r2SCAN meta-GGA run on MoC [No. 187], vacancy-mediated tin diffusion, C-site substitutional–vacancy pair, vacancy also on the C site (remark: not checked against measurements; an upper bound; activation energies built on it missed their lab check) finished: migration barrier within the (001) plane = 3.01 eV, upper limit on the migration energy for diffusion in all three dimensions = 4.71 eV, highest saddle-point energy for solute jumps, relative to the most stable solute–vacancy pair = 2.75 eV
LC-ωPBE-D3(BJ)/SMD//B3LYP-D4 with no outer waters run on aqueous conversion of [Ce(C6H15NO3)(H2O)5]³⁺ (capped square antiprismatic, doublet, ligand bound by 3 alcohol OH and 1 amine N, protonated at coordinated alcohol O ×3) to [Ce(C6H15NO3)(H2O)4]³⁺ (dodecahedral, doublet, ligand bound by 3 alcohol OH and 1 amine N, protonated at coordinated alcohol O ×3), balanced by liquid water; ligand, in any protonation state: triethanolamine (remark: not checked against measurements) finished: standard Gibbs energy change (ΔG°, 25 °C) = -6.1 kJ mol⁻¹
PBEsol ΔSCF on r²SCAN+rVV10 geometries run on bare, unpassivated (110) GaAs, surface As atom (bonded to 3 Ga, and to Al of the adsorbate; 0.1 Å below the adsorbate-free surface's top heavy atom; one of 2 alike) beside the adsorbed product of the step AlMe3 → AlMe2* + Me*, surface coverage 0.74 nm⁻² (remark: its lab check passed, but had no case like this; its calibration, in a metal, may not carry over; the product may have lower forms) finished: EB(As 3d5/2) (adsorbate-free surface E_vac = 0, calibrated to one experimental line) = 45.69 eV
r²SCAN molecular dynamics run on uncovered GaN(10-10) substrate, one impact of a neutral 15 eV Ar atom, normally incident, impact parameters 1.79 Å (N, at the top) and 1.80 Å (Ga, 0.3 Å below the top), 0 K, depth zero at the highest host atom, positive inward, negative outward (remark: one trajectory, not a mean) finished: ΔE_pot at 63.2 fs = 8.17 eV, ΔE_pot at 79.8 fs = 8.73 eV, ΔE_pot at 93.9 fs = 8.27 eV, ΔE_pot at 107.9 fs = 6.62 eV, ΔE_pot at 121.9 fs = 6.45 eV, ΔE_pot at 163.3 fs = 5.44 eV
PBEsol + Kubo-Greenwood run on structurally amorphous Ni36Al24O40, quenched from the melt, spins initialised parallel, no thermal vibrations, 1/ρ = 1/ρ↑ + 1/ρ↓ (remark: this method missed its lab check on glasses; the cells have too few levels near the Fermi level for a sure extrapolation; spin mixing could raise it; the true value may be far higher, owing to localization; its elements have begun to separate, so it may depend on the cell's size; one sample has a void; a learned potential made the glass) finished: residual electrical resistivity = 693 μΩ-cm
rev-vdW-DF2//r²SCAN+rVV10 run on HfF4 bulk [C2/c], etch reaction HfF4(s) + 3 iPrOH(g) → HfF(OiPr)3(g) + 3 HF(g) (remark: only r2SCAN+rVV10 has a lab check's verdict) finished: overall ΔE per removed atom = 3.12 eV
r2SCAN meta-GGA run on amorphous Ga-Zn-O with Ga:Zn = 1:2, O atom (bonded to 4 Zn; 2.99 Å from the defect) at an O vacancy holding one H (charge -1; as H on metal; the missing O was bonded to 1 Ga and 3 Zn; nearest metals Zn at 1.7 Å, Ga at 1.9 Å, Zn at 1.9 Å, Zn at 2.0 Å and Zn at 3.5 Å) (remark: such values missed their lab check; a learned potential made the glass; it may ionize in a larger cell; metals trap two of the electrons, and in HSE06 such forms are almost never as stable as charge +1) finished: ¹⁷O NMR quadrupolar coupling parameter C_Q = -2.45 MHz, asymmetry parameter of the nuclear quadrupole interaction = 0.76
PBEsol on HSE06 geometries run on baddeleyite-type HfO2, scandium on the hafnium site next to tungsten on the hafnium site, charge 0, spin 1/2, about C1 symmetry, nucleus: W with 7 O at 1.90 to 2.22 Å, part of the defect and with the most spin (remark: transition-metal guests' couplings missed their lab check; much of the isotropic part may be the PAW potential's error; the PAW potential made test molecules' isotropic parts too large; the orbital term is left out, and may be large; the isotropic part lacks core polarization) finished: ¹⁸³W isotropic hyperfine coupling constant = -107 MHz